Computed values

1. CaBi2S3Br2 in R-3m: DFT-HSE06 calculated least direct gap 1.76 eV
2. TlTiWO₅F in Ima2, orthorhombic: DFT-PBEsol calculated least direct gap 1.95 eV